Simulation summary

| Compound | Symmetry | Theory | Remark | Formation energy [eV per atom] |
|---|---|---|---|---|
| Hg5ZnSTe5 | P3m1 | PET-OMat-S+D3(BJ) (machine-learned potential) | - | -0.1 |
| TaRhNiZn | I-4m2 | RPA@r2SCAN | - | -0.4 |
| yttrium platinum borocarbide | I4/mmm | rev-vdW-DF2 | doubtful: it includes the strain energy of another functional's geometry | -0.6 |
| Ti4InSiN2 | P-6m2 | optB88-vdW | doubtful: it includes the strain energy of another functional's geometry | -1.2 |